{"formula": "Fe₄PdRu", "sg": "#67", "case": "2/2 superlattice", "xc": "PBE", "remark": "doubtful", "formation energy [eV per atom]": 0.1}
{"formula": "Ir4Pd3Au3", "sg": "Pmmm", "case": "1 + 1 superlattice", "xc": "PBEsol", "mean distance from Au to its 12 nearest neighbours [Å]": 2.788}
{"formula": "Br₄Zr", "sg": "#13", "xc": "LDA", "remark": "doubtful", "electron effective mass [electron masses]": 2.34}
{"formula": "YNiIr", "sg": "Pma2", "case": "2 + 2 superlattice", "xc": "PET-OMat-S (machine-learned potential)", "formation energy [eV per atom]": -0.7}
{"formula": "TaNbCN", "sg": "P3m1", "xc": "revPBE", "density of states within about 0.4 eV of the Fermi level [states/eV per atom]": 0.497}
{"formula": "N₃TiWZr", "sg": "#156", "xc": "PBEsol", "volume [Å³ per atom]": 10}
{"formula": "PtO2", "case": "sheet, two layers, turned 180°, O over O", "xc": "LDA", "binding energy of the two layers [J/m²]": 0.053}
{"formula": "BiInSeTe₂", "case": "ultrathin sheet, parallel bilayer, Te-on-Se stacking", "xc": "PBE+D3(BJ)", "remark": "doubtful", "ionization energy [eV]": 5.4}